Calculated properties

The reaction MoO2Cl2 → MoO2Cl* + Cl* at a full inhibitor layer of chlorotrimethylsilane (bound by SiMe3Cl → SiC3H9* + Cl*; 2.0 per nm²), less one molecule per cell, on bare molybdenum(110) (1.54 nm² cell, gas at 10 Pa) was studied in transition-state theory on optB88-vdW//r2SCAN+rVV10 (remark: not checked against measurements; an upper limit; with estimated vibrations), where its log10 of the net rate per site in s⁻¹, ignoring competing reactions (250 °C) equals 4.2, its log10 of the net rate per site in s⁻¹, ignoring competing reactions (400 °C) equals 4.2 and its log10 of the net rate per site in s⁻¹, ignoring competing reactions (550 °C) equals 4.1.
The reaction O-H* + Ru(EtCp)(dmpd) → O-Ru(EtCp)* + Hdmpd (Ru(EtCp)(dmpd) = (2,4-dimethylpentadienyl)(ethylcyclopentadienyl)ruthenium) at a full inhibitor layer of (dimethylamino)trimethylsilane (bound by SiMe3(NMe2) + H* → SiC3H9* + C2H7N; 0.7 per nm²) on methylated amorphous SiO2 with 2.8 × 10¹⁴ Si-CH3/cm² and 1.4 × 10¹⁴ OH/cm² (SiOCH model) (1.45 nm² cell, gas at 10 Pa) was studied in transition-state theory on optB88-vdW//r2SCAN+rVV10 (remark: not checked against measurements; from a constrained structure, not a true saddle; one patch of a glass that a learned potential made; the slab may have a lower form; the top may be a constrained point on the way into the layer; with estimated vibrations), where its log10 of the net rate per site in s⁻¹, ignoring competing reactions (150 °C) equals -12.2, its log10 of the net rate per site in s⁻¹, ignoring competing reactions (250 °C) equals -9.4 and its log10 of the net rate per site in s⁻¹, ignoring competing reactions (350 °C) equals -7.7.
Within transition-state theory on optB88-vdW//r2SCAN+rVV10, the reaction N-[C2H6ClSi]* + MoCl5 → N-MoCl4* + [C2H6ClSi]Cl at a full inhibitor layer of dichlorodimethylsilane (bound by SiMe2Cl2 + H* → SiC2H6Cl* + HCl; 2.6 per nm²), less one molecule per cell, on amorphous Si3N4 with 4.3×10¹⁴ cm⁻² NH2 and 4.3×10¹⁴ cm⁻² NH (1.16 nm² cell, gas at 10 Pa) (remark: not checked against measurements; a structure isn't fully relaxed; from a constrained structure, not a true saddle; its edge-sharing tetrahedra may be unusually reactive; one patch of a glass that a learned potential made; the final products' energy is unknown; the slab has a lower form; with estimated vibrations) is found to have a log10 of the net rate per site in s⁻¹, ignoring competing reactions (250 °C) of -31.8, a log10 of the net rate per site in s⁻¹, ignoring competing reactions (400 °C) of -25.2 and a log10 of the net rate per site in s⁻¹, ignoring competing reactions (550 °C) of -20.9.
The reaction HfCp2Cl2 → Hf(C5H5)2Cl* + Cl* (HfCp2Cl2 = dichlorobis(cyclopentadienyl)hafnium) on a-Al2O3 with an OH site density of 7.2 sites/nm² (1.11 nm² cell, gas at 10 Pa) was studied in transition-state theory on HSE06-D3(BJ)//r2SCAN+rVV10 (remark: r2SCAN+rVV10 missed its lab check on sticking probabilities; one patch of a glass that a learned potential made; the product can fall back, so it assumes a further step that takes 1 s; the product isn't quite the equation's; the slab has a lower form), where its log10 of the net rate per site in s⁻¹, ignoring competing reactions (150 °C) equals 1.5, its log10 of the net rate per site in s⁻¹, ignoring competing reactions (250 °C) equals 0.4, its log10 of the net rate per site in s⁻¹, ignoring competing reactions (350 °C) equals -2.0 and its log10 of the net rate per site in s⁻¹, ignoring competing reactions (450 °C) equals -3.7.
Within transition-state theory on r2SCAN+rVV10, the reaction Ru(dmbd)(CO)3 → Ru(dmbd)(CO)2* + CO* (Ru(dmbd)(CO)3 = tricarbonyl(2,3-dimethylbutadiene)ruthenium) at a full inhibitor layer of trimethoxy(propyl)silane (bound by Si(nPr)(OMe)3 → SiC6H15O3* + ½ H2; 1.9 per nm²) on bare ruthenium(0001) (1.57 nm² cell, gas at 10 Pa) (remark: not checked against measurements; from a constrained structure, not a true saddle; the inhibitors move aside, over an unknown barrier; the top may be a constrained point on the way into the layer; with estimated vibrations) is found to have a log10 of the net rate per site in s⁻¹, ignoring competing reactions (150 °C) of -28.3, a log10 of the net rate per site in s⁻¹, ignoring competing reactions (250 °C) of -23.4 and a log10 of the net rate per site in s⁻¹, ignoring competing reactions (350 °C) of -20.0.
The reaction CoCp(CO)2 → Co(C5H5)(CO)* + CO* (CoCp(CO)2 = dicarbonyl(cyclopentadienyl)cobalt) on bare tungsten(110) (1.13 nm² cell, gas at 10 Pa) was studied in transition-state theory on optB88-vdW//r2SCAN+rVV10 (remark: r2SCAN+rVV10 missed its lab check on sticking probabilities; an upper limit; no saddle was found; the adsorbed molecule has a nearly broken bond), where its log10 of the net rate per site in s⁻¹, ignoring competing reactions (150 °C) equals 4.3, its log10 of the net rate per site in s⁻¹, ignoring competing reactions (250 °C) equals 4.2, its log10 of the net rate per site in s⁻¹, ignoring competing reactions (350 °C) equals 4.2 and its log10 of the net rate per site in s⁻¹, ignoring competing reactions (450 °C) equals 4.2.
Within transition-state theory on optB88-vdW//r2SCAN+rVV10, the reaction O-H* + HfCp2Me2 → O-Hf(C5H5)Me2* + CpH (HfCp2Me2 = bis(cyclopentadienyl)dimethylhafnium) at a full inhibitor layer of (dimethylamino)trimethylsilane (bound by SiMe3(NMe2) + H* → SiC3H9* + C2H7N; 2.5 per nm²) on amorphous HfO2 with 6.7 OH per nm² (1.19 nm² cell, gas at 10 Pa) (remark: not checked against measurements; from a constrained structure, not a true saddle; one patch of a glass that a learned potential made; with estimated vibrations) is found to have a log10 of the net rate per site in s⁻¹, ignoring competing reactions (150 °C) of -18.1, a log10 of the net rate per site in s⁻¹, ignoring competing reactions (250 °C) of -15.1 and a log10 of the net rate per site in s⁻¹, ignoring competing reactions (350 °C) of -13.1.
The reaction Zr(NMe2)4 → C8H23N4Zr* + H* (by C-H scission; Zr(NMe2)4 = tetrakis(dimethylamido)zirconium) at a full inhibitor layer of acetic acid (bound by AcOH → C2H3O2* + ½ H2; 6.7 per nm²), less one molecule per cell, on bare copper(111) (1.48 nm² cell, gas at 10 Pa) was studied in transition-state theory on r2SCAN+rVV10 (remark: not checked against measurements; an unconfirmed saddle; assumes that the H is carried off; the inhibitors move aside, over an unknown barrier; with estimated vibrations), where its log10 of the net rate per site in s⁻¹, ignoring competing reactions (150 °C) equals 1.0, its log10 of the net rate per site in s⁻¹, ignoring competing reactions (250 °C) equals 0.0 and its log10 of the net rate per site in s⁻¹, ignoring competing reactions (350 °C) equals -0.7.
The reaction Ru(PhEt)(Et-chd) → Ru(PhEt)* + Et-chd* (Ru(PhEt)(Et-chd) = (1-ethyl-1,4-cyclohexadiene)(ethylbenzene)ruthenium) at a full inhibitor layer of aniline (bound by aniline → C6H6N* + ½ H2; 4.5 per nm²), less one molecule per cell, on bare TiN(100) (1.78 nm² cell, gas at 10 Pa) was studied in transition-state theory on r2SCAN+rVV10 (remark: not checked against measurements; a by-product's leaving isn't counted; a higher saddle may lie on the way; from a constrained structure, not a true saddle; its electronic state is in doubt; with estimated vibrations), where its log10 of the net rate per site in s⁻¹, ignoring competing reactions (150 °C) equals -22.2, its log10 of the net rate per site in s⁻¹, ignoring competing reactions (250 °C) equals -18.2 and its log10 of the net rate per site in s⁻¹, ignoring competing reactions (350 °C) equals -15.5.
Within transition-state theory on r2SCAN+rVV10, the reaction O-H* + MoCl5 → O-MoCl4* + HCl at a full inhibitor layer of butylphosphonic acid (bound by BuPO3H2 + OH* → PC4H10O3* + H2O; 1.4 per nm²), less one molecule per cell, on a-WO3 surface (4.1 OH nm⁻²) representing the native oxide of tungsten (1.46 nm² cell, gas at 10 Pa) (remark: not checked against measurements; one patch of a glass that a learned potential made; with estimated vibrations) is found to have a log10 of the net rate per site in s⁻¹, ignoring competing reactions (250 °C) of 2.8, a log10 of the net rate per site in s⁻¹, ignoring competing reactions (400 °C) of 2.0 and a log10 of the net rate per site in s⁻¹, ignoring competing reactions (550 °C) of 1.5.
Within transition-state theory on r2SCAN+rVV10, the reaction Ru(tmm)(CO)3 → Ru(tmm)(CO)2* + CO (Ru(tmm)(CO)3 = tricarbonyl(trimethylenemethane)ruthenium) at a full inhibitor layer of butylphosphonic acid (bound by BuPO3H2 + OH* → PC4H10O3* + H2O; 5.6 per nm²), less one molecule per cell, on Cu2O(100) with 5.6×10¹⁴ cm⁻² bridging OH (copper native oxide model) (1.43 nm² cell, gas at 10 Pa) (remark: not checked against measurements; a structure isn't fully relaxed; a surface atom is drawn up, over an unknown barrier; from a constrained structure, not a true saddle; the final products' energy is unknown; the reference layer relaxed to a lower form; with estimated vibrations) is found to have a log10 of the net rate per site in s⁻¹, ignoring competing reactions (150 °C) of -36.9, a log10 of the net rate per site in s⁻¹, ignoring competing reactions (250 °C) of -30.1 and a log10 of the net rate per site in s⁻¹, ignoring competing reactions (350 °C) of -25.4.
The reaction HfI4 → HfI3* + I* on a-Ta2O5 with an OH site density of 4.7 sites/nm² (1.27 nm² cell, gas at 10 Pa) was studied in transition-state theory on HSE06-D3(BJ)//r2SCAN+rVV10 (remark: r2SCAN+rVV10 missed its lab check on sticking probabilities; a lower path may exist; includes a surface proton's move; one patch of a glass that a learned potential made; the product can fall back, so it assumes a further step that takes 1 s; the saddle covers only part of the step; the slab has a lower form; with estimated vibrations), where its log10 of the net rate per site in s⁻¹, ignoring competing reactions (150 °C) equals -6.2, its log10 of the net rate per site in s⁻¹, ignoring competing reactions (250 °C) equals -5.3, its log10 of the net rate per site in s⁻¹, ignoring competing reactions (350 °C) equals -4.7 and its log10 of the net rate per site in s⁻¹, ignoring competing reactions (450 °C) equals -4.3.
Within transition-state theory on rev-vdW-DF2//r2SCAN+rVV10, the reaction butanal → C4H7O* + H* (by C-H scission) on bare C54-TiSi2(001) (1.57 nm² cell, gas at 10 Pa) (remark: this method missed its lab check on sticking probabilities; assumes that the H is carried off; other bonds change too; the adsorbed molecule has a nearly broken bond; the slab has a lower form) is found to have a log10 of the net rate per site in s⁻¹, ignoring competing reactions (150 °C) of 4.4, a log10 of the net rate per site in s⁻¹, ignoring competing reactions (250 °C) of 4.4, a log10 of the net rate per site in s⁻¹, ignoring competing reactions (350 °C) of 4.4 and a log10 of the net rate per site in s⁻¹, ignoring competing reactions (450 °C) of 4.4.
The reaction OH* + EtOH → OEt* + H2O (EtOH = ethanol) on hydroxylated monoclinic ZrO2 (-111) surface with a bridging OH density of 4.5 nm⁻² (1.33 nm² cell, gas at 10 Pa) was studied in transition-state theory on r2SCAN+rVV10 (remark: this method missed its lab check on sticking probabilities; an upper limit; includes a rearrangement of the surface; no saddle was found), where its log10 of the net rate per site in s⁻¹, ignoring competing reactions (150 °C) equals 4.5, its log10 of the net rate per site in s⁻¹, ignoring competing reactions (250 °C) equals 4.5, its log10 of the net rate per site in s⁻¹, ignoring competing reactions (350 °C) equals 4.4 and its log10 of the net rate per site in s⁻¹, ignoring competing reactions (450 °C) equals 4.3.